Computed values

When a surface Mo atom (bonded to 10 Mo, and to N of the adsorbate; 0.2 Å above the adsorbate-free surface's top heavy atom; one of 3 alike) beside intact adsorbed Zr(NMe2)4 on uncovered (110) face of molybdenum (coverage 0.89 per nm²) is calculated with r2SCAN+rVV10, the min. Mo-Mo bond distance is 2.72 Å, the d_max(Mo–Mo) is 3.22 Å and the distance from surface Mo to the bonded N atom of the adsorbate is 2.31 Å.